First-principles data

Crystal; System; Functional; Remark; Result
bare W(110); "trimethylaluminium adsorbed on a full inhibitor layer of butanethiol (bound by BuSH → C4H9S* + ½ H2; 6.1 per nm²), 1.48 nm² cell"; transition-state theory on optB88-vdW//r²SCAN+rVV10; "not checked against measurements; with estimated vibrations"; "base-10 logarithm of the rate constant for desorption of the intact molecule in s⁻¹ at 150 °C 12.2; base-10 logarithm of the rate constant for desorption of the intact molecule in s⁻¹ at 250 °C 12.9"
clean TiN(100); "H2 adsorbed on a full inhibitor layer of butyltrihydroxysilane (bound by Si(nBu)(OH)3 → SiC4H11O3* + ½ H2; 5.6 per nm²), supercell area of 1.78 nm²"; transition-state theory on optB88-vdW//r²SCAN+rVV10; r2SCAN+rVV10 missed its lab check on layers' densities and losses; "base-10 logarithm of the rate constant for desorption of the intact molecule in s⁻¹ at 150 °C 11.8; base-10 logarithm of the rate constant for desorption of the intact molecule in s⁻¹ at 250 °C 11.7; base-10 logarithm of the rate constant for desorption of the intact molecule in s⁻¹ at 350 °C 11.7; base-10 logarithm of the rate constant for desorption of the intact molecule in s⁻¹ at 450 °C 11.6"
bare Cu(111) surface; "H2 adsorbed on a full inhibitor layer of 1,3-dimethylimidazol-2-ylidene (bound by IMe → C5H7N2* + ½ H2; 3.4 per nm²), supercell area of 1.48 nm²"; transition-state theory on optB88-vdW//r²SCAN+rVV10; r2SCAN+rVV10 missed its lab check on layers' densities and losses; "base-10 logarithm of the rate constant for desorption of the intact molecule in s⁻¹ at 150 °C 12.3; base-10 logarithm of the rate constant for desorption of the intact molecule in s⁻¹ at 250 °C 12.3; base-10 logarithm of the rate constant for desorption of the intact molecule in s⁻¹ at 350 °C 12.3; base-10 logarithm of the rate constant for desorption of the intact molecule in s⁻¹ at 450 °C 12.2"
methylated amorphous SiO2 (a model of SiOCH), with 2.8 Si-CH3 and 1.4 OH per nm², carrying the product of O-H* + CoCp2 → O-Co(C5H5)* + CpH; H2 adsorbed, 1.45 nm² cell; transition-state theory on rev-vdW-DF2//r²SCAN+rVV10; "not checked against measurements; one patch of a glass that a learned potential made; the precursor's own reaction is doubtful; the slab may have a lower form"; "base-10 logarithm of the rate constant for desorption of the intact molecule in s⁻¹ at 150 °C 8.4; base-10 logarithm of the rate constant for desorption of the intact molecule in s⁻¹ at 250 °C 9.8; base-10 logarithm of the rate constant for desorption of the intact molecule in s⁻¹ at 350 °C 10.8; base-10 logarithm of the rate constant for desorption of the intact molecule in s⁻¹ at 450 °C 11.5"
(OH + H)/Si(100)-(2×1) (1 OH and 1 H per dimer, all OH on the same side of the row); (cyclopentadienyl)tris(dimethylamido)hafnium adsorbed, supercell area of 1.18 nm²; transition-state theory on rev-vdW-DF2//r²SCAN+rVV10; not checked against measurements; base-10 logarithm of the rate constant for desorption of the intact molecule in s⁻¹ at 150 °C 11.3
bare Rh(111) surface; "tetrakis(dimethylamido)hafnium adsorbed on a full inhibitor layer of butanethiol (bound by BuSH → C4H9S* + ½ H2; 7.0 per nm²), less one molecule per cell,, supercell area of 0.99 nm²"; transition-state theory on optB88-vdW//r²SCAN+rVV10; "not checked against measurements; its electronic state is in doubt; r2SCAN+rVV10's magnetism here may be an artefact; the reference layer relaxed to a lower form; with estimated vibrations"; "base-10 logarithm of the rate constant for desorption of the intact molecule in s⁻¹ at 150 °C 9.8; base-10 logarithm of the rate constant for desorption of the intact molecule in s⁻¹ at 250 °C 11.6; base-10 logarithm of the rate constant for desorption of the intact molecule in s⁻¹ at 350 °C 12.8"
bare Ru(0001) surface; "bis(ethylcyclopentadienyl)ruthenium adsorbed on a full inhibitor layer of butylsilane (bound by SiH3(nBu) → SiC4H10* + H2; 6.3 per nm²), less one molecule per cell,, supercell area of 1.57 nm²"; transition-state theory on rev-vdW-DF2//r²SCAN+rVV10; "not checked against measurements; the reference layer relaxed to a lower form; with estimated vibrations"; base-10 logarithm of the rate constant for desorption of the intact molecule in s⁻¹ at 150 °C 12.5
clean NiAl(110); "bis(ethylcyclopentadienyl)ruthenium adsorbed on a full inhibitor layer of butanethiol (bound by BuSH → C4H9S* + ½ H2; 6.5 per nm²), supercell area of 0.92 nm²"; transition-state theory on optB88-vdW//r²SCAN+rVV10; "not checked against measurements; crowded by its periodic images; with estimated vibrations"; "base-10 logarithm of the rate constant for desorption of the intact molecule in s⁻¹ at 150 °C 8.1; base-10 logarithm of the rate constant for desorption of the intact molecule in s⁻¹ at 250 °C 10.0; base-10 logarithm of the rate constant for desorption of the intact molecule in s⁻¹ at 350 °C 11.3"